| Crystal | Symmetry | Case | Theory | Remark | Result |
|---|---|---|---|---|---|
| GaAl3As2P2 | Pm, No. 6 | ε_[010] = -1.5%, uniaxial | DFT (r2SCAN) | - | largest Al–ligand distance in the first coordination shell 2.453 Å; average Poisson strain 0.349 % |
| Pb3Zn4S3Te4 | R3m | - | DFT (PBEsol) | - | ΔEf -0.3 eV/atom |
| In3AlO6 | Cmc21 | - | DFT (r2SCAN) | - | ΔEf -2.2 eV/atom |
| fergusonite LuTaO4 | C2/c, No. 15 | ε_biax = +1% in the (001) plane, all other strains zero | hybrid DFT (HSE06) | - | effective mass of electrons 1.39 m0 |
| WRu3O8 | C2/m, No. 12 | under 5 GPa | MS-PBEl | - | volume 11 Å3/atom |
| WMoCr2C2 | Pm, No. 6 | - | hybrid DFT (HSE06) | - | theoretical band gap Eg 0.0 eV |
| HgO | P63mc | - | r2SCAN+D3(BJ) | doubtful: it relaxed to a cell whose proportions differ from the given one's by over 8% | DOS near EF (about ±0.2 eV) 0.183 states/eV per atom; average Fermi velocity 1.695 10⁵ m/s; relative energy vs. the Pnma polymorph 137.1 meV/atom |
| RbK2Cu3P2 | R-3m, No. 166 | - | DFT (r2SCAN) | - | C13 22.25 GPa; C33 54.51 GPa; C44 19.40 GPa; Poisson's ratio νH in the Hill approximation 0.283; longitudinal sound speed in the polycrystalline material 3.681 km s⁻¹; aggregate shear-wave velocity VS 2.026 km s⁻¹ |
| Ca2Pt2Hg | Immm | on the lattice of Ca2Pt2Zn | DFT (r2SCAN) | - | bulk elastic modulus 118 GPa |
| wolframite-type InTaO4 | - | - | DFT (r2SCAN) | - | ΔEf -2.7 eV/atom |
| Mn3Co5 | Pmm2, No. 25 | +4.5% biaxial strain parallel to (001) | DFT (PBEsol) | doubtful | DOS near EF (about ±0.2 eV) 1.373 states/eV per atom; spin polarisation in the vicinity of the Fermi level 11.59 %; largest single-site spin moment (m_max) 1.328 μ_B; ΔE vs. the undeformed cell 62.45 meV/atom; average in-plane stress (σxx + σyy)/2 (tensile > 0) 18.45 GPa |
| C10F8 | P21/c | at 1 GPa | HSE06+D3(BJ) | - | theoretical minimum vertical band gap 4.031 eV |